DFT results

When a Hf atom (bonded to 5 O at 1.94 to 2.16 Å; 2.3 Å from the defect's centre; 1.0 Å into the orthorhombic Hf0.5Zr0.5O2 from the interface) at an O vacancy (charge +2; 0.6 Å into the amorphous SiO2 from the interface) in a stack of amorphous SiO2 with an orthorhombic Hf0.5Zr0.5O2(100) overlayer is calculated with r2SCAN ΔSCF on HSE06 geometries (remark: atoms' shifts narrowly missed their lab check; one small model of the interface; the alloy is an ordered stand-in; includes a wider rearrangement of the stack; atoms move off their sites; the frozen core made Hf's shifts 21% too large in test molecules), the core-level Hf 4f binding-energy shift (relative to the mean line inside the orthorhombic Hf0.5Zr0.5O2 without the defect) is 0.64 eV.
We ran HSE06 ΔSCF on a Hf atom (bonded to 6 O at 2.07 to 2.37 Å; 2.0 Å from the defect's centre; 4.2 Å into the monoclinic HfO2 from the interface) at an O vacancy (charge -2; 5.9 Å into the monoclinic HfO2 from the interface) in a stack of monoclinic HfO2(001) on amorphous SiO2 (remark: atoms' shifts narrowly missed their lab check; one small model of the interface; the frozen core made Hf's shifts 21% too large in test molecules) and found that its core-level Hf 4f binding-energy shift (relative to the same atom without the defect) is -2.38 eV.
We ran HSE06 ΔSCF on a Hf atom (bonded to 6 O at 1.95 to 2.48 Å; 0.8 Å into the amorphous SiO2 from the SiO2/HfO2 interface nearest the channel's lower face) in a stack of HfO2/SiO2 bilayer on (001)-oriented Si0.5Ge0.5 epitaxially strained to the Si lattice (remark: atoms' shifts narrowly missed their lab check; one small model of the interface; the alloy is an ordered stand-in; a final state kept from drawing electrons into an empty level; the frozen core made Hf's shifts 21% too large in test molecules; includes this model's interface dipole) and found that its core-level Hf 4f binding-energy shift (relative to the mean line inside the amorphous HfO2) is 0.48 eV.
We ran PBEsol ΔSCF on HSE06 geometries on a Hf atom (bonded to 6 O at 2.05 to 2.27 Å and 1 F at 2.12 Å; bonded to the added F; 1.5 Å into the amorphous HfO2 from the interface) at an O vacancy with added F (charge +1; 0.1 Å into the amorphous Al2O3 from the interface) in a stack of amorphous HfO2 on an amorphous Al2O3 substrate (remark: atoms' shifts narrowly missed their lab check; one small model of the interface; includes a wider rearrangement of the stack; atoms move off their sites; the frozen core made Hf's shifts 21% too large in test molecules) and found that its core-level Hf 4f binding-energy shift (relative to the same atom without the defect) is 0.35 eV, its initial-state part of the Hf 4f shift (relative to the same atom without the defect) is 0.33 eV and its final-state (screening) part of the Hf 4f shift (relative to the same atom without the defect) is 0.02 eV.